1. pyrrole adsorbed on α-cristobalite SiO2(101) with 2.4 OSiMe3 and 2.4 OH per nm², coverage 0.61 per nm², intact: HSE06-D3//r²SCAN+rVV10 (remark: not checked against measurements; one of several forms of this termination) E_ads (negative for stable adsorption) -0.66 eV